First-principles data

Q: What does rVV10 give for monoclinic ZnIn₂Cl₄ (space group C2/m, no. 12) (remark: without LO-TO splitting)?
A: The highest zone-center phonon is 249 cm⁻¹.

Task: estimate the HSE06 result for rhombohedral KRb₂TlCl₆ (space group R3̄, no. 148) (remark: without LO-TO splitting).
Answer: highest zone-center phonon 258 cm⁻¹

Q: What does HSE12s give for Sr2ScO4 (space group I4/mmm) (remark: without LO-TO splitting)?
A: The highest zone-center phonon is 597 cm⁻¹.

Task: estimate the HSE06 result for tetragonal NbCrN (space group P4/nmm, no. 129) (+2% axial strain in the [001] direction) (remark: without LO-TO splitting).
Answer: highest zone-center phonon 598 cm⁻¹

Q: What does r2SCAN give for cubic Rb₃RhH₆ (space group Fm3̄m, no. 225) (remark: without LO-TO splitting)?
A: The highest zone-center phonon is 1934 cm⁻¹.

Task: estimate the PET-MAD-S 1.6 (machine-learned potential) result for rhombohedral WRu₃Si₄ (space group R3, no. 146) ([112̄0], [11̄00] shear strain component = +0.75%) (remark: without LO-TO splitting).
Answer: highest zone-center phonon 416 cm⁻¹

Q: What does vdW-DF2 give for rhombohedral Li₃AuCl₄ (space group R3m, no. 160) (remark: without LO-TO splitting)?
A: The highest zone-center phonon is 421 cm⁻¹.

Task: estimate the PBEsol result for orthorhombic MgZrCo (space group Cmcm, no. 63) (P = 3 GPa) (remark: without LO-TO splitting).
Answer: highest zone-center phonon 298 cm⁻¹

Task: estimate the PET-OMAD-S (machine-learned potential) result for orthorhombic Zn₆SeSTe₄ (space group I222, no. 23) (remark: without LO-TO splitting).
Answer: highest zone-center phonon 269 cm⁻¹

Q: What does HSE06 give for rhombohedral LaCuO₃ (remark: without LO-TO splitting)?
A: The highest zone-center phonon is 591 cm⁻¹.

Task: estimate the PET-OMAD-S (machine-learned potential) result for trigonal Na₂PbSe₂ (space group P3̄m1, no. 164) (remark: without LO-TO splitting).
Answer: highest zone-center phonon 193 cm⁻¹

Q: What does r2SCAN give for orthorhombic Ta₅Pb (space group Cmmm, no. 65) (remark: without LO-TO splitting)?
A: The highest zone-center phonon is 190 cm⁻¹.